Simulation summary

crystal & space group & system & method & remark & result \\
\hline
clean Cu(111) & - & N atom (bonded to 3 C and Al) of intact adsorbed AlH3(NEtMe2), at a coverage of 1.14/nm² & r2SCAN ΔSCF on r2SCAN+rVV10 geometries & not checked against measurements; at best metastable, as a reacted form is lower; the hole is probably overscreened in this small cell & core-level N 1s binding-energy shift (relative to N bonded to 3 C and Al in gaseous AlH3(NEtMe2), after adding the adsorbate-free surface's work function) -0.24 eV; final-state (screening) part of the N 1s shift (relative to N bonded to 3 C and Al in gaseous AlH3(NEtMe2), after adding the adsorbate-free surface's work function) -1.67 eV \\
AlH2F(ads) → AlHF(ads) + H(ads) on Al-terminated NiAl(100) & - & - & rev-vdW-DF2 & this method missed its lab check & activation barrier relative to the adsorbed reactant 0.41 eV; ETS − E(gas-phase reactant) -2.19 eV \\
amorphous Ga-Zn oxide (Ga:Zn = 5:1) & - & O atom (bonded to 3 Ga; 3.66 Å from the defect) at interstitial H (charge +1; as a hydroxyl; nearest metals Ga at 2.3 Å, Ga at 2.4 Å, Ga at 2.5 Å, Ga at 2.6 Å and Ga at 3.4 Å) & r2SCAN & such values missed their lab check; a learned potential made the glass; includes a lasting rearrangement of the glass & ¹⁷O quadrupolar coupling constant C_Q 6.26 MHz; electric field gradient asymmetry parameter 0.38 \\
3C-silicon carbide & - & vacancy-assisted diffusion of substitutional Te on Si sites, path: the lowest for long-range travel, charge +1 & r2SCAN & not checked against measurements & migration barrier 5.65 eV \\
amorphous Al2O3 with 7.2 OH groups/nm² & - & Hf atom (bonded to 4 O, and to 3 O of the surface) of intact adsorbed Hf(OiPr)4, at a coverage of 0.45/nm² & PBEsol ΔSCF on r2SCAN+rVV10 geometries & its lab check passed, but had no case like this; one small patch, and a learned potential made the glass; the surface is metastable, as it has a lower form; its calibration, in a metal, may not carry over; less sure for a transition metal in a compound & Hf 4f7/2 core-level binding energy (CLBE, from the surface's pre-adsorption vacuum level, aligned to one measured peak) 20.85 eV \\
NH2/NH-terminated β-Si3N4(0001) (6.0 and 6.0 nm⁻², respectively) & - & etch step (*N)2(*NH)SiF + HCl(g) → (*N)(*NH)SiClF + *NH (HCl breaking the Si-N back bond (to *N)), surface area of 1.50 nm² per cell & HSE06-D3(BJ)//r2SCAN+rVV10 & r2SCAN+rVV10 missed its lab check on barriers; a higher saddle may lie on the way; the saddle covers only a later part of the step; the saddle covers only part of the step & activation energy of the reverse reaction 0.32 eV \\
amorphous InGaZnO_x (In/Ga/Zn molar ratio 1/4/1) & - & Ga atom (bonded to 5 O; 2.42 Å from the defect) at interstitial H (charge -1; as a hydroxyl; nearest metals Ga at 2.4 Å, Ga at 2.5 Å, In at 2.5 Å, Ga at 3.3 Å and Ga at 3.5 Å) & HSE06 on r2SCAN geometries & such values missed their lab check; a learned potential made the glass; the structure isn't a minimum in HSE06; metals trap two of the electrons, and in HSE06 such forms are almost never as stable as charge +1; includes a lasting rearrangement of the glass & NQCC C_Q for Ga-71 -10.6 MHz \\
RuTi & Pm-3m & one N atom captured by the Ti monovacancy & r2SCAN+rVV10 on rescaled r2SCAN geometries & not checked against measurements & log10 of the vacancy concentration per host atom required to trap 50% of the N at 100 °C -8.0; log10 of the vacancy concentration per host atom required to trap 50% of the N at 400 °C -4.9; log10 of the vacancy concentration per host atom required to trap 50% of the N at 800 °C -3.4 \\
unsaturated bond on a Ga atom bonded to three As atoms, close to the interface of HfO2 on GaAs(110) & - & 1.0 Å into the GaAs from interface 2, the lower (110) face of GaAs against HfO2, total charge 0, reaction: Ga• + H2O → Ga-OH + H & HSE06 + transition-state theory with a kT/h prefactor & one path at one site in one model; the dangling bond's spin starts on another atom; the released atom ends up bonded, not free; the reactants have a lower arrangement; not checked against measurements & log₁₀ of the forward reaction rate (s⁻¹) including zero-point energy at 125 °C 8.9; log₁₀ of the forward reaction rate (s⁻¹) including zero-point energy at 400 °C 10.8 \\
Al3Ti (titanium trialuminide) & I4/mmm & substrate-free layer, 1.13 nm thick, parallel to the (101) plane, tI8 D0₂₂ lattice, 13-layer slab cut 0.87 Å above the next Al layer, Al termination top and bottom, at 300 K, current parallel to [1-1-1] & r2SCAN & not checked against measurements & ballistic-limit G/W 5.39 G₀/nm; conductance per unit cross-section in the ballistic limit 0.369 ×10¹⁵ S/m²; ballistic conductance per unit area relative to bulk 0.715; fraction of bulk conductivity at the same constant scattering time 0.538 \\
MgO & Fm-3m & B on Mg's site next to N on O's site, charge +1, spin 1/2, about Cs symmetry, nucleus: Mg with 5 O at 1.99 to 2.18 Å, 1 N at 2.23 Å and 1 B at 2.46 Å, 2.23 Å from the atom with the most spin, mean of 2 alike & r2SCAN on HSE06 geometries & this charge is never the stable one & ²⁵Mg NQCC 2.01 MHz; site spin magnetisation (Voronoi-cell integration) 0.009 electrons \\
unsupported 6-cation-layer (010) slab cleaved from ferroelectric o-ZrO2 (Pca21) & - & c is the polar axis, 2×1 cell, bare, 2 Y substituting Zr plus 1 missing O per 54 Å² cell, in the film's middle layers & one-shot HSE06 on r2SCAN+rVV10 orbitals and geometries & not checked against measurements; the doped film is only metastable; the k-mesh can miss a band edge & ionisation energy on the higher-vacuum-level side 8.77 eV; ionization potential (IP) at the face with the lower vacuum level 8.64 eV; electron affinity (EA) at the higher-vacuum-level face 3.98 eV; electron affinity χ at the face with the lower vacuum level 3.85 eV; calculated band-gap energy (counting any surface states) 4.79 eV \\